Simulation summary

| compound | symmetry | theory | remark | formation energy from the elements [eV atom⁻¹] |
|---|---|---|---|---|
| ScPtPdZn | I-4m2 | PET-OMat-S (machine-learned potential) | - | -0.89 |
| GaAl3As2BiSb | Cm | HSE | - | -0.32 |
| Cd4ZnSTe4 | Cm | LDA | doubtful: it includes the strain energy of another functional's geometry | -0.40 |
| chalcopyrite magnesium silicon phosphide | - | LDA | doubtful: it includes the strain energy of another functional's geometry | -0.43 |
| LaAgPt2Zn2 | Cccm | LDA | doubtful: it includes the strain energy of another functional's geometry | -0.61 |
| CaAg2AlS4 | I-42m | r²SCAN | - | -1.05 |
| FeGa2Se4 | P-42m | optB88-vdW | not the ground state; doubtful: it includes the strain energy of another functional's geometry | -0.44 |
| RuIrGa2 | Fm-3m | r²SCAN+rVV10 | doubtful: it includes the strain energy of another functional's geometry | -0.49 |
| MgGaBi | F-43m | WC | - | -0.04 |
| Na2InNbO4 | I-42m | GAM | doubtful: it relaxed to a cell whose proportions differ from the given one's by over 8% | -1.76 |
| TiIrCu2 | P4/mmm | PET-OMat-S (machine-learned potential) | - | -0.32 |
| Al3GaO4 | P1 | RPA@r²SCAN | - | -2.48 |